{"compound": "the aqueous conversion of [TiO(C7H3NO4)(H2O)3] (pentagonal bipyramidal, singlet, ligand bound by 2 carboxyl O and 1 ring N) to [Ti(C7H3NO4)(OH)2(H2O)] (octahedral, singlet, ligand bound by 2 carboxyl O and 1 ring N)", "system": "balanced by liquid water; ligand, in any protonation state: dipicolinate", "method": "ωB97M-V/SMD//B3LYP-D4 with no outer waters", "remark": "not checked against measurements", "Gibbs energy change under standard-state conditions at 25 °C [kJ/mol]": -2.9}
{"compound": "aqueous conversion of [Cu(NH3)3(H2O)2]²⁺ (square pyramidal, doublet) to [Cu(NH3)3(H2O)3]²⁺ (octahedral, doublet)", "system": "equation balanced using liquid H2O", "method": "ωB97M-V/SMD//B3LYP-D4 with no outer waters", "remark": "not checked against measurements", "Gibbs energy change under standard-state conditions at 25 °C [kJ/mol]": 2.5}
{"compound": "aqueous conversion of [Ga(C4H3O6)(H2O)3] (octahedral, singlet, ligand bound by 1 alcohol O and 2 carboxyl O, protonated at alcohol O) to [Ga(C4H4O6)(OH)(H2O)2] (octahedral, singlet, ligand bound by 1 alcohol OH and 2 carboxyl O, protonated at alcohol O and coordinated alcohol O)", "system": "balanced by liquid water; ligand, in any protonation state: L-tartrate", "method": "ωB97M-V/SMD//B3LYP-D4 with no outer waters", "remark": "not checked against measurements", "Gibbs energy change under standard-state conditions at 25 °C [kJ/mol]": 7.6}
{"compound": "aqueous conversion of [VO2(H2PO4)(OH)]⁻ (tetrahedral, singlet, ligand bound by 1 phosphoryl O, protonated at phosphoryl O ×2) to [VO2(HPO4)(H2O)]⁻ (trigonal bipyramidal, singlet, ligand bound by 2 phosphoryl O, protonated at phosphoryl O)", "system": "balanced by liquid water; ligand, in any protonation state: phosphate", "method": "ωB97M-V/SMD//B3LYP-D4 with 12 explicit outer waters and a learned potential's vibrations", "remark": "not checked against measurements; unsure by about 10 kJ/mol", "Gibbs energy change under standard-state conditions at 25 °C [kJ/mol]": 14.0}
{"compound": "aqueous conversion of [Cr(C2H4O7P2)(H2O)4]⁻ (octahedral, quartet, ligand bound by 2 phosphoryl O, protonated at alcohol O) to [Cr(C2H4O7P2)(H2O)3]⁻ (octahedral, quartet, ligand bound by 1 alcohol O and 2 phosphoryl O, protonated at phosphoryl O)", "system": "balanced by liquid water; ligand, in any protonation state: 1-hydroxyethane-1,1-diphosphonate", "method": "r2SCAN-D4/SMD//B3LYP-D4 with no outer waters", "remark": "not checked against measurements", "Gibbs energy change under standard-state conditions at 25 °C [kJ/mol]": 3.3}
{"compound": "aqueous conversion of [CdCl(OH)(H2O)3] (distorted trigonal bipyramidal, singlet) to [CdCl(OH)(H2O)] (T-shaped, singlet)", "system": "equation balanced using liquid H2O", "method": "PBE0-D3(BJ)/SMD//B3LYP-D4 with no outer waters", "remark": "not checked against measurements", "Gibbs energy change under standard-state conditions at 25 °C [kJ/mol]": 0.6}
{"compound": "aqueous conversion of [Y(HO2)2(H2O)5]⁺ (distorted tricapped trigonal prismatic, singlet, ligand bound by 2 O and 2 OH, protonated at coordinated O ×2) to [Y(HO2)2(H2O)6]⁺ (capped square antiprismatic, singlet, ligand bound by 2 O and 1 OH, protonated at O and coordinated O)", "system": "balanced by liquid water; ligand, in any protonation state: peroxide", "method": "r2SCAN-D4/SMD//B3LYP-D4 with no outer waters", "remark": "not checked against measurements", "Gibbs energy change under standard-state conditions at 25 °C [kJ/mol]": 12.6}
{"compound": "aqueous conversion of [Y(OH)(H2O)7]²⁺ (dodecahedral, singlet) to [Y(OH)(H2O)6]²⁺ (pentagonal bipyramidal, singlet)", "system": "equation balanced using liquid H2O", "method": "PBE0-D3(BJ)/SMD//B3LYP-D4 with no outer waters", "remark": "not checked against measurements", "Gibbs energy change under standard-state conditions at 25 °C [kJ/mol]": 0.2}
{"compound": "aqueous conversion of [HfF2(H2O)6]²⁺ (dodecahedral, singlet) to [HfF2(H2O)5]²⁺ (capped trigonal prismatic, singlet)", "system": "equation balanced using liquid H2O", "method": "ωB97M-V/SMD//B3LYP-D4 with no outer waters", "remark": "not checked against measurements", "Gibbs energy change under standard-state conditions at 25 °C [kJ/mol]": 6.1}
{"compound": "aqueous conversion of [TiF(OH)(H2O)4]²⁺ (octahedral, singlet) to [TiF(OH)(H2O)5]²⁺ (pentagonal bipyramidal, singlet)", "system": "equation balanced using liquid H2O", "method": "PBE0-D3(BJ)/SMD//B3LYP-D4 with no outer waters", "remark": "not checked against measurements", "Gibbs energy change under standard-state conditions at 25 °C [kJ/mol]": 35.1}
{"compound": "aqueous conversion of [Zn(HS)(H2O)4]⁺ (distorted trigonal bipyramidal, singlet) to [Zn(HS)(H2O)5]⁺ (octahedral, singlet)", "system": "balanced by liquid water; ligand, in any protonation state: sulfide", "method": "ωB97M-V/SMD//B3LYP-D4 with no outer waters", "remark": "not checked against measurements", "Gibbs energy change under standard-state conditions at 25 °C [kJ/mol]": 10.0}
{"compound": "aqueous conversion of [Cu(C2H3N3)(H2O)2]⁺ (distorted T-shaped, singlet, ligand bound by 1 ring N, protonated at ring N) to [Cu(C2H3N3)(H2O)]⁺ (linear, singlet, ligand bound by 1 ring N, protonated at ring N)", "system": "balanced by liquid water; ligand, in any protonation state: 1,2,4-triazole", "method": "ωB97M-V/SMD//B3LYP-D4 with no outer waters", "remark": "not checked against measurements", "Gibbs energy change under standard-state conditions at 25 °C [kJ/mol]": -1.8}
{"compound": "aqueous conversion of [Zn(C2H7NO)2(H2O)2]²⁺ (octahedral, singlet, ligand bound by 2 alcohol OH and 2 amine N, protonated at coordinated alcohol O ×2) to [Zn(C2H7NO)2(H2O)]²⁺ (trigonal bipyramidal, singlet, ligand bound by 2 alcohol OH and 2 amine N, protonated at coordinated alcohol O ×2)", "system": "balanced by liquid water; ligand, in any protonation state: ethanolamine", "method": "PBE0-D3(BJ)/SMD//B3LYP-D4 with no outer waters", "remark": "not checked against measurements", "Gibbs energy change under standard-state conditions at 25 °C [kJ/mol]": -1.3}
{"compound": "the aqueous conversion of [Zr(OH)4(H2O)2] (distorted octahedral, singlet) to [Zr(OH)4(H2O)] (trigonal bipyramidal, singlet)", "system": "balanced by liquid water", "method": "ωB97M-V/SMD//B3LYP-D4 with no outer waters", "remark": "not checked against measurements", "Gibbs energy change under standard-state conditions at 25 °C [kJ/mol]": 7.4}
{"compound": "aqueous conversion of [Bi(NH3)3(H2O)3]³⁺ (roughly octahedral, singlet) to [Bi(NH3)3(H2O)2]³⁺ (square pyramidal, singlet)", "system": "equation balanced using liquid H2O", "method": "ωB97M-V/SMD//B3LYP-D4 with no outer waters", "remark": "not checked against measurements", "Gibbs energy change under standard-state conditions at 25 °C [kJ/mol]": 3.3}
{"compound": "aqueous conversion of [MoOF2(OH)(H2O)2] (distorted octahedral, doublet) to [MoOF2(OH)(H2O)] (trigonal bipyramidal, doublet)", "system": "equation balanced using liquid H2O", "method": "r2SCAN-D4/SMD//B3LYP-D4 with no outer waters", "remark": "not checked against measurements; a structure keeps a stray imaginary mode", "Gibbs energy change under standard-state conditions at 25 °C [kJ/mol]": 2.5}